formula	system	theory	remark	result
SiH2I2* on Si-terminated tetragonal WSi2(112) with F* preadsorbed at 14.5 nm⁻²	surface cell area 1.24 nm²	rev-vdW-DF2	this method missed its lab check on clean surfaces; the surface itself rearranges; the layer rearranges into a lower form than its reference; may include a further rebuilding of the surface	adsorption energy (negative if bound) -0.49 eV; change in adsorption energy from the clean surface (positive if weaker) 0.14 eV
CO adsorbed on chlorinated α-Al2O3(0001) bearing 5.1 terminal Cl and 5.1 bridging OH per nm²	associative (non-dissociative) adsorption at 0.73 nm⁻²	r2SCAN+rVV10	not checked against measurements	adsorption energy (negative if bound) -0.26 eV
SiH2I2 adsorbed on Si-terminated C54-TiSi2(111) precovered with 3.9 (Cp) per nm²	1.82 nm² cell	r2SCAN+rVV10//rev-vdW-DF2	the same calculation in rev-vdW-DF2 missed its lab check on clean surfaces; an adsorbed state may be short-lived; it may split as it lands; the layer has a lower arrangement that the search missed	adsorption energy (negative if bound) -0.51 eV
NiCp2 adsorbed on Ir(111), with a quarter layer of O in fcc hollows (2×2)	associative (non-dissociative) adsorption at 0.98 nm⁻²	vdW-DF2	not checked against measurements; partly dissociated, with a bond stretched by over 18%	adsorption energy (negative if bound) -1.29 eV
Al(CH3CH(CH2)CH3)2(acac) adsorbed on Al-terminated NiAl(100)	acac: acetylacetonate	r2SCAN+rVV10//rev-vdW-DF2	the same calculation in rev-vdW-DF2 missed its lab check	adsorption energy (negative if bound) -3.77 eV; formation energy (against Al(s), CH4(g), H2O(g) and H2(g)) 6.00 eV
MoCp(CO)2(NO) adsorbed on Mo(321) precovered with 6.6 CO per nm²	1.67 nm² cell	r2SCAN+rVV10//rev-vdW-DF2	the same calculation in rev-vdW-DF2 missed its lab check on clean surfaces	adsorption energy (negative if bound) -5.51 eV
Si2Cl6 adsorbed on a silicon-terminated TaSi2(10-12) slab precovered with 6.5 bromine atoms per nm²	surface cell area 1.53 nm²	r2SCAN+rVV10//rev-vdW-DF2	the same calculation in rev-vdW-DF2 missed its lab check on clean surfaces	adsorption energy (negative if bound) -0.49 eV; change in adsorption energy from the clean surface (positive if weaker) 0.05 eV
Hf(NEtMe)4 adsorbed on bare Pd(111)	associative (non-dissociative) adsorption at 0.61 nm⁻²	r2SCAN+rVV10	this method missed its lab check	adsorption energy (negative if bound) -3.73 eV
adsorbed HBr on Si(111):F with every surface Si site bearing one F	associative (non-dissociative) adsorption at 0.87 nm⁻²	RPBE-D3//r2SCAN+rVV10	not checked against measurements; an idealized termination	adsorption energy (negative if bound) -0.10 eV
acetylacetone (enol) adsorbed on InP(100)-(2×2), ending in P dimers with one H each	associative (non-dissociative) adsorption at 0.72 nm⁻²	rev-vdW-DF2//r2SCAN+rVV10	not checked against measurements	adsorption energy (negative if bound) -0.74 eV
ZnEt2 adsorbed on β-Si3N4(0001) with 6.0 Si-H and 6.0 NH per nm²	associative (non-dissociative) adsorption at 0.67 nm⁻²	r2SCAN+rVV10	not checked against measurements	adsorption energy (negative if bound) -0.64 eV
Mo(CO)6 adsorbed on GaN(0001), with NH2 on three in four of the top Ga atoms and NH3 on the rest	coverage 0.95 per nm², intact	HSE06-D3//r2SCAN+rVV10	not checked against measurements; the slab has an unscreened polarization field	adsorption energy (negative if bound) -0.50 eV
Al(CH3)3* on Al-terminated Al3Ti(110) precovered by N(CH3)2* at 3.6 nm⁻²	surface cell area 1.4 nm²	r2SCAN+rVV10//rev-vdW-DF2	the same calculation in rev-vdW-DF2 missed its lab check on clean surfaces; an adsorbed state may be short-lived; it may split as it lands	adsorption energy (negative if bound) -0.55 eV
Si2Cl6 on C-type (bixbyite) Y2O3(111) after fluorination to 3.1 bridging F per square nanometre	associative (non-dissociative) adsorption at 0.52 nm⁻²	RPBE-D3//r2SCAN+rVV10	not checked against measurements; at best metastable, as a reacted form is lower in r2SCAN+rVV10	adsorption energy (negative if bound) -1.53 eV
MeOH adsorbed on bare tetragonal W2N(001), of the β-Mo2N type	associative (non-dissociative) adsorption at 0.68 nm⁻²	RPBE	the same calculation in r2SCAN+rVV10 missed its lab check; the surface is metastable, as it has a lower form	adsorption energy (negative if bound) -0.52 eV
Ru(Me-amd)2(CO)2 adsorbed on Ru(10-15) precovered with 10.6 B per nm²	1.69 nm² cell, Me-amd: N,N'-dimethylacetamidinate	RPBE//rev-vdW-DF2	the same calculation in rev-vdW-DF2 missed its lab check on clean surfaces; the surface itself rearranges; a bond is so stretched that an adsorbate may be little more than its pieces; the search may have missed a lower arrangement of the layer	adsorption energy (negative if bound) -0.77 eV